DFT results

| formula | system | functional | remark | lower bound on log10(r_uptake on Cu(111) / r_uptake on SiOCH) at 150 °C | upper limit of log10 of the uptake rate on Cu(111) over that on SiOCH at 150 °C |
|---|---|---|---|---|---|
| bare Cu(111) surface versus a methylated amorphous SiO2 surface used to model SiOCH, with 2.8 Si-CH3 and 1.4 OH per nm² | initial uptake of bis(ethylcyclopentadienyl)ruthenium after the inhibitor pivalic acid (100 Pa; a layer with a one-molecule gap in each cell wherever it stays), precursor partial pressure 10 Pa | transition-state theory on optB88-vdW//r²SCAN+rVV10 (no better than guessing on published processes) | r2SCAN+rVV10 missed its lab check on sticking probabilities; first steps on ideal surfaces, not a film's selectivity; one patch of a glass that a learned potential made; the limits are for a further step that takes 1 s or no time; the slab may have a lower form; this approach missed its lab check on selectivity; uptake on Cu(111) is rough; uptake on SiOCH may be too high | 5.7 | 9.4 |